DFT results

Cl diffusion in bulk hcp Ru was studied in DFT (PBEsol) (remark: the same calculation in r2SCAN missed its lab check), where its migration barrier of the pair of substitutional Cl and a vacancy on Ru sites equals 2.86 eV and its migration barrier of the Cl interstitial or interstitialcy equals 0.96 eV.
Within DFT (PBEsol), Cl diffusion along the coincidence interface of Ru(0001) with Si-terminated 3C-SiC(111) (commensurate 4:3 interface supercell, rotated 30°, SiC strained 1.4%/1.4%) (remark: the same calculation in r2SCAN missed its lab check; an idealized interface) is found to have a migration barrier of the pair of substitutional Cl and a vacancy on Ru sites (along [2-1-10]) of 2.54 eV, a migration barrier of the pair of substitutional Cl and a vacancy on Ru sites (along [01-10]) of 2.54 eV, a migration barrier of the Cl interstitial or interstitialcy (along [2-1-10]) of 1.39 eV and a migration barrier of the Cl interstitial or interstitialcy (along [01-10]) of 1.39 eV.